Computed values

Cs₃F₇Sr₂ (space group I4/mmm)
functional: r²SCAN
number of electrons in occupied 5p states per Cs atom: 5.9
occupied Cs 5p band center relative to the valence band maximum: -5.05 eV
number of electrons in occupied 2p states per F atom: 5.8
occupied F 2p band center relative to the valence band maximum: -0.66 eV

OZn (space group P6₃mc)
functional: r²SCAN shifted to the HSE06 gap
calculated energy difference ΔE (absorption onset minus band gap): 0.01 eV
direct optical absorption onset E_onset at 10 μm⁻¹: 3.09 eV
α_direct at λ = 589 nm: 0.00 per μm
η_max of an ideal 0.5 μm thick solar cell (direct transitions only): 13.3 %

Sr3AsN (space group P21/m)
functional: r²SCAN+rVV10
formation energy from the elements: -1.01 eV per atom

C₁₁H₉F₂NO₂ (space group P1̄)
functional: r²SCAN+rVV10
elastic stiffness constant C45: 2.2 GPa
elastic stiffness constant C46: -1.8 GPa
elastic stiffness constant C56: -0.1 GPa